(2×2)-O_hcp/Ru(0001) at θ_O = 0.25, surface Ru atom (bonded to H and 9 Ru; 1.2 Å below the adsorbate-free surface's top heavy atom) beside intact adsorbed GaMe3, adsorbed at an areal density of 0.99/nm² by RPBE ΔSCF on r2SCAN+rVV10 geometries (remark: its lab check passed, but had no case like this; at best metastable, as a reacted form is lower) → ruthenium 3d5/2 electron binding energy below the Fermi level after calibration against a single experimental peak 279.61 eV, Ru 3d5/2 CLS relative to the substrate component -0.38 eV